{"compound": "CoMnAlO4", "space_group": "P4122", "method": "r2SCAN+U", "volume per atom [Å^3/atom]": 10}
{"compound": "Na4Sc3CrSe8", "space_group": "R-3m", "method": "r2SCAN meta-GGA", "volume per atom [Å^3/atom]": 22}